Computed values

HgPtSeS [Cm, monoclinic] by hybrid DFT (HSE06) → net magnetic moment μ 0.00 Bohr magnetons per atom
Si$_{2}$PF$_{11}$ [P3m1, trigonal] by r2SCAN+rVV10 → net magnetic moment μ 0.00 Bohr magnetons per atom
AgHg(CO3)F [P1] by DFT (r2SCAN) → net magnetic moment μ 0.00 Bohr magnetons per atom
ZrSeS$_{2}$ [P2$_{1}$/m, monoclinic] by r2SCAN+rVV10 → net magnetic moment μ 0.00 Bohr magnetons per atom